When a free-standing 2D crystal of HfTiTeSe$_{3}$ is calculated with DFT-LDA (remark: doubtful: it includes the strain energy of another functional's geometry), the mixing energy relative to isostructural HfTiSe$_{4}$ and HfTiTe$_{4}$ sheets is 1.075 meV/atom.